{"formula": "gaseous InMe3(PMe3)⁺", "case": "doublet, cation of: trimethyl(trimethylphosphine)indium", "xc": "ωB97X-D3(BJ)", "max. Hirshfeld spin population per Me ligand": 0.81, "Hirshfeld spin population of coordinated trimethylphosphine": 0.01}
{"formula": "Cl-transfer step from adsorbed Al(CH₃)Cl₂ to the Rh(211) surface, Al(CH₃)Cl₂* → Al(CH₃)Cl* + Cl*", "xc": "rev-vdW-DF2", "remark": "this method puts whole depositions too far uphill", "ΔE_rxn (species adsorbed separately) [eV]": -0.39}
{"formula": "Ru₃Al₂B₂", "sg": "Cmmm", "case": "axis convention c < a < b", "xc": "r2SCAN + Boltzmann transport with electron-phonon scattering", "remark": "this method missed its lab check on Hall coefficients for a constant mean free path; the phonons aren't converged", "ordinary Hall effect (OHE) coefficient in a weak a-axis magnetic field at 295 K (negative for electrons) [×10⁻¹⁰ m³/C]": 3.34, "ordinary Hall coefficient R0 at 295 K in a weak field parallel to b (negative for electron-like carriers) [×10⁻¹⁰ m³/C]": 23.0, "low-field ordinary RH (295 K, H ∥ c) [×10⁻¹⁰ m³/C]": 7.29, "ordinary ⟨RH⟩ (295 K, B → 0, orientation average) [×10⁻¹⁰ m³/C]": 11.2, "phonon-limited μH at 295 K (from directional averages) [cm² V⁻¹ s⁻¹]": 25}
{"formula": "a-InGaO (In:Ga = 2:1)", "case": "O atom (bonded to 3 In and 1 Ga; 3.97 Å from the defect) at interstitial H (charge -1; as a hydroxyl; nearest metals In at 2.4 Å, In at 2.5 Å, In at 2.6 Å, Ga at 2.8 Å and In at 3.1 Å)", "xc": "LAK on r2SCAN geometries", "remark": "such values missed their lab check; a learned potential made the glass; the structure isn't a minimum in HSE06; it may ionize in a larger cell; metals trap two of the electrons, and in HSE06 such forms are almost never as stable as charge +1", "¹⁷O quadrupole coupling constant (C_Q) [MHz]": -1.85}
{"formula": "bare RuAl(110)", "case": "surface Al atom (bonded to 6 Ru and 2 Al, and to F of the adsorbate; level with the adsorbate-free surface's top heavy atom; one of 2 alike) beside reacted NF3 (split into N (on Al and Ru) and 3 × F (on Al and Ru)), coverage 1.00 per nm²", "xc": "r2SCAN ΔSCF on r2SCAN+rVV10 geometries", "remark": "its lab check passed, but had no case like this; its calibration, in a metal, may not carry over; other products may be lower", "BE(Al 2p3/2) relative to the Fermi edge with single-line experimental calibration [eV]": 72.27}
{"formula": "GaP", "sg": "F-43m", "case": "Sb on P's site at the antiphase boundary on (110), after sliding sideways from the ideal structure, charge 0", "xc": "r2SCAN (VASP)", "defect relaxation volume away from the fault, in the bulk-like region [Å3]": 14.0}
{"formula": "Al₃Ni", "sg": "Pnma", "case": "off-stoichiometric, +0.2 at.% Al", "xc": "RPBE + dilute-defect thermodynamics", "remark": "the same calculation in r2SCAN missed its lab check on diffusion in compounds", "effective Arrhenius activation energy at 300 °C for vacancy-mechanism diffusion along [010] via V_Al, vacancy formation included [eV]": 2.18, "effective Arrhenius activation energy at 300 °C for vacancy-mechanism diffusion along [010] via V_Ni, vacancy formation included [eV]": 2.06, "effective Arrhenius activation energy at 300 °C for interstitial diffusion of Al along [010], defect formation included [eV]": 1.95, "effective Arrhenius activation energy at 300 °C for interstitial diffusion of Ni along [010], defect formation included [eV]": 2.80}
{"formula": "wurtzite Ga₀.₇₅Sc₀.₂₅N alloyed with Lu at 2.08% of the cation sites", "case": "0 GPa, Ga₃₅Sc₁₂LuN₄₈ quasirandom supercell, single configuration", "xc": "r2SCAN+rVV10", "remark": "this method missed its lab check", "ε∞,⊥": 5.71, "optical dielectric constant along the c-axis": 5.85}
{"formula": "atomic O on the Ru(0001) surface", "case": "1.7 O atoms/nm², most stable site", "xc": "r2SCAN+rVV10 on rescaled rev-vdW-DF2 geometries", "remark": "the same calculation in rev-vdW-DF2 missed its lab check on pure metals", "adsorption energy of O relative to H₂O(g) − H₂(g) (negative = exothermic) [eV]": -0.68}
{"formula": "W", "sg": "Im-3m", "case": "Co replacing W at the peak of the γ-surface path for a 1/2[1-11] displacement on (110)", "xc": "PBEsol on r2SCAN geometries", "remark": "not checked against measurements", "ΔE_seg (site adjacent to the fault plane, nearest position, negative = segregation favored) [eV]": -0.753}
{"formula": "wurtzite AlN with Mg on 16.7% of the cation sites and Ta on 8.33% of the cation sites", "case": "(0001) film at +2% biaxial strain, one quasi-random Al36Mg8Ta4N48 cell, uniform polarization reversal through the layered hexagonal structure", "xc": "r2SCAN+rVV10", "remark": "this method missed its lab check; real films switch at far lower fields", "intrinsic coercive field for forward switching, from the steepest slope of the energy path [MV/cm]": 20.0, "intrinsic switching field from the maximum slope of the energy path, backward [MV/cm]": 18.5}
{"formula": "a-Si₃N₄ surface bearing 4.3 NH₂ groups and 4.3 NH groups per nm²", "case": "reaction N-H* + SiH3Cl → N-SiH2Cl* + H2, supercell area of 1.16 nm²", "xc": "rev-vdW-DF2//r2SCAN+rVV10", "remark": "not checked against measurements; its edge-sharing tetrahedra may be unusually reactive; one patch of a glass that a learned potential made; other bonds change too; the slab has a lower form", "reaction energy to the adsorbed products, relative to the separated reactants [eV]": -1.14, "reaction energy between isolated reactants and isolated products [eV]": -1.04, "by-product desorption energy [eV]": 0.10}
{"formula": "Si-Si bond cleavage in Si(SiH₃)₂F-SiH₃ (a cluster model of silicon) by F⁻ in aqueous solution", "case": "1 M etchant, 3 more waters treated explicitly, associative channel", "xc": "B3LYP-D4/C-PCM", "remark": "this method missed its lab check", "ΔG at 25 °C from the lower to the upper of the two points defining the ωB97M-V barrier [kJ/mol]": 100.3}
{"formula": "single copper adatom on Cu(111) under a 3% biaxial tensile strain", "xc": "transition-state theory on RPBE with r2SCAN+rVV10's prefactor", "remark": "not checked against measurements; only a scale, as the barrier is under 3 kT", "adatom hop rate per path along the easy diffusion direction at 25 °C [s⁻¹]": 2.1e+11, "adatom hop rate per path along the easy diffusion direction at 100 °C [s⁻¹]": 3.3e+11, "adatom hop rate per path along the easy diffusion direction at 250 °C [s⁻¹]": 5.6e+11, "adatom hop rate per path along the easy diffusion direction at 400 °C [s⁻¹]": 7.5e+11}
{"formula": "TaP", "sg": "I4₁md", "case": "freestanding (100) thin film (t = 0.5 nm), 3 monolayers", "xc": "RPBE on rescaled r2SCAN geometries", "largest local magnetic moment on any atom [μB]": 0.27, "algebraically smallest magnetic moment on any atom (largest moment defined as positive) [μB]": -0.02, "summed site magnetic moments Σm_i per 12-atom cell [μB]": 0.54}
{"formula": "a-GaZnO (Ga:Zn = 1:2)", "case": "O atom (bonded to 4 Zn; 2.94 Å from the defect) at an O vacancy holding one H (charge +1; as H on metal; the missing O was bonded to 4 Zn; nearest metals Zn at 1.8 Å, Zn at 2.0 Å, Zn at 2.5 Å, Zn at 3.0 Å and Ga at 3.0 Å)", "xc": "r²SCAN", "remark": "not checked against measurements; a learned potential made the glass; without the cell's charged background, about 0.2 eV higher per unit of positive charge; with the core hole its sign may differ", "O 1s binding energy shift without final-state effects, relative to the O average in the defect-free film [eV]": -0.23, "initial-state oxygen 1s core-electron binding energy minus that of the same atom without the defect [eV]": -0.13}